- non-crystalline HfO2 with 6.7 surface OH groups per square nanometer, reaction O-H* + Hf(OtBu)4 → O-Hf(OtBu)3* + tBuOH (Hf(OtBu)4 = tetrakis(tert-butoxo)hafnium) at a full inhibitor layer of butylphosphonic acid (bound by BuPO3H2 + OH* → PC4H10O3* + H2O; 3.3 per nm²), less one molecule per cell,, 1.19 nm² cell: HSE06-D3(BJ)//r²SCAN+rVV10 (remark: not checked against measurements; a surface atom is drawn up, over an unknown barrier; an unconfirmed saddle; crowded by its periodic images; one patch of a glass that a learned potential made) reaction barrier from the adsorbed state 0.98 eV
- non-crystalline TiO2 with 4.1 surface OH groups per square nanometer, reaction Hf(MeCp)2Me2 → Hf(MeCp)2Me* + Me* (Hf(MeCp)2Me2 = dimethylbis(methylcyclopentadienyl)hafnium), 1.46 nm² cell: HSE06-D3(BJ)//r²SCAN+rVV10 (remark: r2SCAN+rVV10 missed its lab check on barriers; a lower path may exist; one patch of a glass that a learned potential made; the saddle may be that of another motion) reaction barrier from the adsorbed state 0.82 eV, ΔETS (vs. separated reactants) -0.70 eV, largest Ea from a path minimum 1.01 eV
- TiN(111) capped by 1 ML O in the next-layer N positions, with one in three O bearing H, reaction O-H* + butanal → O-(butanal·H)*, 0.93 nm² cell: RPBE//r²SCAN+rVV10 (remark: r2SCAN+rVV10 missed its lab check on barriers) reaction barrier from the adsorbed state 0.62 eV, ΔETS (vs. separated reactants) 0.72 eV
- pristine NiAl(110) surface, etch step HBr(g) → Br (on 1 Al and 2 Ni) + H (on 1 Al and 1 Ni) (HBr breaking its H-Br bond), 0.92 nm² cell: RPBE//r²SCAN+rVV10 (remark: not checked against measurements) energy barrier from the adsorbed state 0.13 eV, apparent activation barrier relative to the separated reactants 0.14 eV, reverse activation energy 0.89 eV
- H-covered Si(001)-(2×1) with rebonded SB step edges, apart from the reacting sites, reaction Si2H6(g) → Si2H5* + H* (dissociative adsorption) at two neighbouring rebonded atoms at a step's foot (bare Ge and bare Ge), 4.73 nm² cell: r²SCAN+rVV10 (remark: this method missed its lab check on barriers) energy barrier measured from the adsorbed state 0.07 eV, relative energy of the transition state (zero = separated reactants) -0.37 eV, reverse activation energy 1.72 eV, overall energy barrier (largest rise from any state to a later one) 0.07 eV
- Cl-Si(100) surface (2×1, 1 Cl on each dimer atom), etch step (*Si)2(*SiCl)SiCl + MeOH(g) → (*Si)2(*SiCl)Si(OCH3) + HCl(g) (MeOH replacing Cl), 1.18 nm² cell: RPBE//r²SCAN+rVV10 (remark: r2SCAN+rVV10 missed its lab check on barriers) activation energy Ea with respect to the adsorbed reactant state 1.37 eV, transition state energy ETS referenced to the free reactants 1.44 eV, reverse barrier from the adsorbed products 0.37 eV, overall barrier height (greatest energy of any state above any preceding one, desorption steps included) 1.44 eV
- 4H-SiC(000-1) with single-bilayer steps and hydrogen passivation everywhere but the reaction site, reaction SiHCl3(g) → SiCl3* + H* (dissociative adsorption; SiCl3 goes to the C atom and H to the Si atom) at an atom of a step's edge and a top atom bonded to it (bare Si and bare C), 2.62 nm² cell: RPBE//r²SCAN+rVV10 (remark: r2SCAN+rVV10 missed its lab check on barriers) energy barrier measured from the adsorbed state 0.22 eV, relative energy of the transition state (zero = separated reactants) 0.44 eV, reverse activation energy 2.48 eV, overall energy barrier (largest rise from any state to a later one) 0.44 eV
- bare Mo(110) surface, reaction MoOCl4 → MoOCl3* + Cl* at a full inhibitor layer of acetylacetone (enol) (bound by Hacac → C5H7O2* + ½ H2; 3.3 per nm²), 1.54 nm² cell: r²SCAN+rVV10 (remark: not checked against measurements; an unconfirmed saddle; the adsorbed precursor is ionized, so this holds only at about one per cell) reaction barrier from the adsorbed state 1.08 eV
- a-Si3N4 with 4.3 NH2/nm² and 4.3 NH/nm², reaction N-H* + Hf(NMe2)4 → N-Hf(NMe2)3* + HNMe2 (Hf(NMe2)4 = tetrakis(dimethylamido)hafnium), 1.16 nm² cell: ωB97M-V//r²SCAN+rVV10 (remark: r2SCAN+rVV10 missed its lab check on barriers; crowded by its periodic images; its edge-sharing tetrahedra may be unusually reactive; one patch of a glass that a learned potential made; the adsorbed molecule has a nearly broken bond; the slab has a lower form) reaction barrier from the adsorbed state 0.47 eV
- amorphous phase of Na2Si2O5, reaction Na-O + H2O → Na-OH + H-O of one molecule with one Na-O bond, at the bond with the lowest transition state found: r²SCAN+rVV10 (remark: barely checked against measurements; a learned potential made the glass; probably about 0.2 eV too low, to judge by coupled cluster on molecules; the search is unsure in glasses with a metal; not counting bonds whose product is barely a minimum) E_act with respect to the molecule's most favorable state next to the bond 0.53 eV
- bare AlN(10-10), reaction Zn (adatom) + Al (top layer) → Zn (top layer) + Al (adatom) (an adatom's exchange into the top layer), 1.23 nm² cell: ωB97M-V//r²SCAN+rVV10 (remark: not checked against measurements) activation energy 2.34 eV, reverse activation energy 0.76 eV
- bare W(110) surface, reaction SiMe3(NHSiMe3) → Si2C5H16N* + CH3* (SiMe3(NHSiMe3) = hexamethyldisilazane), 1.13 nm² cell: optB88-vdW//r²SCAN+rVV10 (remark: r2SCAN+rVV10 missed its lab check on barriers) reaction barrier from the adsorbed state 0.60 eV, ΔETS (vs. separated reactants) -0.17 eV
- (101) face of low cristobalite (SiO2) bearing 4.9 F atoms per nm², etch step (*O)2SiF2 + HF(g) + HF(g) → (*O)SiF3 + *OH + HF(g) (HF breaking the Si-O back bond, with a second HF as the proton's relay; once the site has reacted with 1 HF), 1.63 nm² cell: HSE06-D3(BJ)//r²SCAN+rVV10 with a ωB97M-V cluster correction (remark: r2SCAN+rVV10 missed its lab check on barriers) activation energy Ea with respect to the adsorbed reactant state 0.96 eV, transition state energy ETS referenced to the free reactants 0.41 eV, reverse barrier from the adsorbed products 0.81 eV
- bare Cu(111) surface, reaction OctPO3H2 → C8H18O3P* + H* (by C-H scission; OctPO3H2 = octylphosphonic acid), 1.48 nm² cell: rev-vdW-DF2//r²SCAN+rVV10 (remark: r2SCAN+rVV10 missed its lab check on barriers; crowded by its periodic images) reaction barrier from the adsorbed state 1.69 eV, ΔETS (vs. separated reactants) 0.26 eV
- wurtzite CoO(0001) with 5.7 bridging OH per nm² (a model of cobalt's native oxide), reaction HfCl4 → HfCl3* + Cl*, 1.40 nm² cell: optB88-vdW//r²SCAN+rVV10 (remark: r2SCAN+rVV10 missed its lab check on barriers; includes a rearrangement of the surface; this method nearly closes the oxide's gap) reaction barrier from the adsorbed state 0.34 eV
- H-covered Si(001)-2×1, reaction Cl(g) + H* → HCl(g) (abstraction by a radical) at a surface Si atom, 2.36 nm² cell: r²SCAN+rVV10 (remark: this method missed its lab check on barriers; no saddle was found; the barrier from the intact adsorbed state is unknown; the path is probably at a poor site) forward barrier from the beginning of the reaction path 0.00 eV, overall kinetic barrier for reaction and desorption (largest cumulative climb between any state and a later one) 0.22 eV